First-principles data

compound; space group; method; remark; formation energy [eV per atom]
Zn4SnSiO8; I-4; DFT-LDA; doubtful: it includes the strain energy of another functional's geometry; -2.0
HfTa3Ti6Ir2; R3m; r2SCAN+rVV10; doubtful: it includes the strain energy of another functional's geometry; -0.4
CaGeF6; Fm-3m; TM; -; -3.1
K2CdGeO4; I-4; r2SCAN+D3(BJ); -; -1.8
Ti4Pt4Si3Ge; P-43m; mBEEF; -; -1.0
ordered Ca0.25Ba0.75; Fm-3m; hybrid DFT (HSE06); doubtful: it includes the strain energy of another functional's geometry; 0.0
Pd3In2; I4/mmm; DFT (PBEsol); -; -0.5
ordered Cd0.25Zn0.75S; Pmm2; DFT (r2SCAN); -; -0.9
MgAg2SnSe3Te; Cm; DFT (r2SCAN); -; -0.5
Hg2Zn3S2Se3; R3m; WC; -; -0.5
ZrRuS; F-43m; DFT (r2SCAN); -; -0.8
HfCu3S4; I-42m; PET-MAD-S 1.6 (machine-learned potential); -; -0.8
HfPtZn; P-62m; BLYP; doubtful: it includes the strain energy of another functional's geometry; -0.8
RuWCN; Pmn21; OFR2; doubtful: it includes the strain energy of another functional's geometry; 0.0
IrPtAl2; Pmmm; MACE-MPA-0 (machine-learned potential); -; -0.9
La3AuCu2; P4/mmm; PET-OMAD-S (machine-learned potential); -; -0.4